Computed values

CaGa$_6$Se$_{10}$ [C2]; r2SCAN+rVV10 shifted to the HSE06 gap; theoretical energy difference ΔE (absorption onset minus band gap): 0.27 eV; direct optical absorption onset E$_{onset}$ at 10 μm⁻¹: 3.60 eV; absorption coefficient at 589 nm from direct transitions: 0.00 per μm; η$_{max}$ of an ideal 0.5 μm thick solar cell (direct transitions only): 9.6 %
Nd2US5 [Pnma, orthorhombic]; r²SCAN; total magnetic moment without the 4f contribution: 2 μB per formula unit; μ₀M (excl. 4f moments): 0.13 T